{"compound": "AgZn2F6", "space_group": "P42/mnm", "method": "r²SCAN shifted to the HSE06 gap", "calculated absorption onset energy minus bandgap [eV]": 0.04, "direct-transition absorption onset at α = 10 × 10⁴ cm⁻¹ [eV]": 3.03, "coefficient of direct absorption for 589 nm light [per μm]": 0.00, "ideal solar conversion efficiency of a 0.5 micron thick PV cell without phonon-assisted absorption [%]": 8.7}
{"compound": "AcGaIrO6", "space_group": "No. 149", "method": "r2SCAN", "volume per atom [Å3/atom]": 13.9}
{"compound": "Ba2Ni3O8", "space_group": "No. 12", "method": "r²SCAN+U", "me* (DOS) [m_0]": 7.1, "conduction-band effective DOS at 300 K [cm^-3]": 4.7e+20, "energy difference between the first and second conduction bands [eV]": 0.05, "effective mass of holes [m_0]": 3.7, "mh* (DOS) [m_0]": 6.3, "effective density of states in the valence band at 300 K [cm^-3]": 3.9e+20}
{"compound": "SrMgAg4Ga2", "space_group": "No. 166", "method": "r2SCAN", "remark": "metallic, and in good metals electrons carry most of the heat", "bulk/shear modulus ratio": 3.12, "longitudinal wave velocity [km s⁻¹]": 3.47, "shear sound velocity [km s⁻¹]": 1.64, "Debye-averaged speed of sound [km s⁻¹]": 1.85, "θD [K]": 201, "minimum phonon thermal conductivity [W/(m K)]": 0.50}